DFT results

The N_O-V_O complex in cubic yttria (charge 0, spin 1/2, about C1 symmetry, nucleus: Y with 5 O at 2.22 to 2.30 Å, with the most spin) was studied in DD-PBE0 on HSE06 geometries (remark: hardly checked against measurements for such a metal; the orbital term is left out, and may be large; the isotropic part lacks core polarization), where its A_iso(⁸⁹Y) equals -71.8 MHz and its ⁸⁹Y uniaxial hyperfine constant (A∥ − a_iso)/2 equals -6.63 MHz.

The Si_Zr-Y_Zr complex in baddeleyite (zirconium dioxide) (charge 0, spin 1/2, about C1 symmetry, nucleus: Y with 7 O at 2.14 to 2.39 Å, part of the defect, 4.01 Å from the atom with the most spin) was studied in DD-PBE0 on HSE06 geometries (remark: a lower, rearranged state exists; the isotropic part lacks core polarization), where its A_iso(⁸⁹Y) equals 0.18 MHz and its ⁸⁹Y uniaxial hyperfine constant (A∥ − a_iso)/2 equals -0.03 MHz.

The Y_Hf-Li_i complex in m-hafnia (charge +1, spin 1/2, about C1 symmetry, nucleus: Y with 7 O at 2.16 to 2.35 Å, part of the defect, 2.28 Å from the atom with the most spin) was studied in HSE (remark: a lower, rearranged state exists; the isotropic part lacks core polarization), where its A_iso(⁸⁹Y) equals 3.75 MHz and its ⁸⁹Y uniaxial hyperfine constant (A∥ − a_iso)/2 equals -0.29 MHz.

Al on Zr's site next to Y on Zr's site in HfZrO4 (Pc) (polar orthorhombic phase, Hf and Zr in alternate (001) planes, charge -1, spin 1/2, about C1 symmetry, nucleus: Y with 8 O at 2.14 to 3.04 Å, part of the defect, 2.58 Å from the atom with the most spin) was studied in PBEsol on HSE06 geometries (remark: this charge is never the stable one; the isotropic part lacks core polarization), where its A_iso(⁸⁹Y) equals 0.96 MHz and its ⁸⁹Y uniaxial hyperfine constant (A∥ − a_iso)/2 equals -0.88 MHz.